{"formula": "YPd2Au8", "case": "(100) film, about 7 Å thick (on the ordered crystal's own axes), with Li for the outermost Au", "xc": "GGA-PBEsol", "work function [eV]": 4.03}
{"formula": "Sc3Ru2Pt", "sg": "P4/mmm", "case": "(110) surface, 9.1 Å film", "xc": "HSEsol", "work function [eV]": 4.07}